Crystal	Symmetry	System	Theory	Remark	Result
*C₂H₆ → *C₂H₅ + *H on NiSi₂(111) (Si-terminated)	-	-	RPBE//rev-vdW-DF2	the reactant is unbound in this method, so this means little	Ea from the adsorbed reactant 1.79 eV
LuSi (lutetium monosilicide)	#63	V_Lu-V_Si divacancy	PBEsol + transition-state theory with r2SCAN vibrations	the same calculation in r2SCAN missed its lab check on diffusion in compounds; a lower path may exist	base-10 logarithm of the a-axis defect diffusivity in cm²/s at 300 °C -15.8